Calculated properties

| Crystal | Space group | System | Functional | 50% quantile of the κL-weighted phonon frequency distribution [cm^-1] | 90% quantile of the κL-weighted phonon frequency distribution [cm^-1] |
|---|---|---|---|---|---|
| Zr2Pt2InSb | I-42d, No. 122 | T/K = 600 | DFT (r2SCAN) | 57 | 137 |
| MgGa2SiAs4 | I-42m, No. 121 | T/K = 600 | DFT (r2SCAN) | 47 | 109 |
| Ba2MgP2 | Ibam, No. 72 | T/K = 300 | r2SCAN+rVV10 | 37 | 161 |
| CuPtF6 | P-1 | at 600 K | DFT (r2SCAN) | 51 | 158 |
| SrCd2As2 | P-3m1, No. 164 | T/K = 300 | r2SCAN+rVV10 | 40 | 77 |
| Sn7GeO16 | Immm, No. 71 | T/K = 600 | DFT (r2SCAN) | 88 | 207 |
| SrGa4O7 | Pmn21, No. 31 | T/K = 300 | DFT (r2SCAN) | 73 | 364 |
| δ-Pd2Al3 | - | T/K = 600 | DFT (r2SCAN) | 59 | 117 |
| MnZrF6 | R-3, No. 148 | T/K = 300 | r2SCAN+U | 66 | 253 |
| spinel MgCr2O4 | - | T/K = 600 | r2SCAN+U | 92 | 233 |
| α-PbO2-type GeO2 | - | T/K = 300 | DFT (r2SCAN) | 107 | 303 |
| Ag2Cr2SbS6 | C2/m, No. 12 | T/K = 300 | DFT (r2SCAN) | 69 | 157 |
| Ca2TiSn2O8 | C2/m | at 600 K | DFT (r2SCAN) | 62 | 191 |
| SrCaAl4O8 | Imm2, No. 44 | T/K = 600 | DFT (r2SCAN) | 91 | 680 |
| BaGeSiS4 | P21/m, No. 11 | T/K = 600 | r2SCAN+rVV10 | 33 | 132 |
| Cu2MnGeS4 | I-42m, No. 121 | T/K = 300 | DFT (r2SCAN) | 42 | 71 |
| RuSn2 | I4/mcm, No. 140 | T/K = 300 | DFT (r2SCAN) | 53 | 134 |
| Mg6HfO8 | Fm-3m, No. 225 | T/K = 600 | DFT (r2SCAN) | 88 | 258 |
| Sr2LaBiO6 | P21/c, No. 14 | T/K = 300 | DFT (r2SCAN) | 44 | 154 |
| SrPO3F | P21/c, No. 14 | T/K = 300 | DFT (r2SCAN) | 55 | 153 |
| MnGa | R-3m, No. 166 | T/K = 600 | DFT (r2SCAN) | 46 | 150 |
| RbYO2 | R-3m, No. 166 | T/K = 600 | DFT (r2SCAN) | 96 | 238 |
| Sr6CdSn(BO3)6 | R-3, No. 148 | T/K = 600 | DFT (r2SCAN) | 48 | 130 |
| CrTi2S6 | C2/m, No. 12 | T/K = 600 | r2SCAN+rVV10 | 56 | 144 |
| Cu2ZnSiSe2S2 | C2, No. 5 | T/K = 600 | DFT (r2SCAN) | 32 | 62 |
| PbGaO(BO3) | Pnma, No. 62 | T/K = 300 | DFT (r2SCAN) | 42 | 223 |
| chalcopyrite ZnSiAs2 | - | T/K = 600 | DFT (r2SCAN) | 50 | 118 |
| Na3La9O3(BO3)8 | P-62m, No. 189 | T/K = 600 | DFT (r2SCAN) | 52 | 272 |
| V2O2(CN2) | P-3m1, No. 164 | T/K = 600 | DFT (r2SCAN) | 131 | 302 |
| Cd2UO5 | C2/c, No. 15 | T/K = 300 | DFT (r2SCAN) | 50 | 499 |
| IrPTe | P21/c, No. 14 | T/K = 600 | DFT (r2SCAN) | 89 | 132 |
| Ca2AlGeP | P21/m, No. 11 | T/K = 600 | DFT (r2SCAN) | 51 | 183 |